hafnium (Hf) in #194 by r2SCAN -> resistivity times mean free path along worst axis 11.0 ×10⁻¹⁶ Ω m²
CdPt2Rb2 in #166 by r2SCAN+rVV10 -> resistivity times mean free path along worst axis 65.8 ×10⁻¹⁶ Ω m²
Ga2MgMn in #123 by r2SCAN -> resistivity times mean free path along worst axis 19.5 ×10⁻¹⁶ Ω m²
Zr6AuZn5 in Immm by r2SCAN -> resistivity times mean free path along worst axis 28.5 ×10⁻¹⁶ Ω m²
Ba4In3Pd in #25 by r2SCAN -> resistivity times mean free path along worst axis 54.8 ×10⁻¹⁶ Ω m², spin polarisation of current -14 %
La2Rh4InGe3 in P-4m2 by r2SCAN -> resistivity times mean free path along worst axis 30.8 ×10⁻¹⁶ Ω m²
Ca3Rh8B6 in Fmmm by r2SCAN -> resistivity times mean free path along worst axis 24.4 ×10⁻¹⁶ Ω m²
Ag4AuTe5 in #87 by r2SCAN+rVV10 -> resistivity times mean free path along worst axis 17.1 ×10⁻¹⁶ Ω m²